First-principles data

amorphous In-Ga-Zn oxide (In:Ga:Zn = 1:1:2), O atom (of those within 4 Å) whose 1s level changes most at an O vacancy holding two H (charge 0) | r2SCAN (remark: such values missed their lab check; a learned potential made the glass; some sites include a lasting rearrangement of the glass) | 5-site mean of the magnitude of C_Q = eQV_zz/h for O-17: 3.12 MHz | minimum absolute nuclear quadrupole coupling constant C_Q of oxygen-17 among 5 sites: 1.76 MHz | greatest magnitude of C_Q = e²qQ/h for ¹⁷O among 5 sites: 5.32 MHz | 1σ width of the distribution of oxygen-17 quadrupolar coupling (C_Q) magnitudes over 5 sites: 1.61 MHz
amorphous ternary oxide containing gallium and zinc in a mole ratio of 1 to 1, O atom (of those within 4 Å) whose 1s level changes most at an O vacancy holding one H (charge -1; with two electrons trapped on metals) | LAK on r²SCAN geometries (remark: such values missed their lab check; a learned potential made the glass; most sites are probably less stable than at charge +1) | 6-site mean of the magnitude of C_Q = eQV_zz/h for O-17: 3.99 MHz | minimum absolute nuclear quadrupole coupling constant C_Q of oxygen-17 among 6 sites: 1.63 MHz | greatest magnitude of C_Q = e²qQ/h for ¹⁷O among 6 sites: 4.90 MHz | 1σ width of the distribution of oxygen-17 quadrupolar coupling (C_Q) magnitudes over 6 sites: 1.20 MHz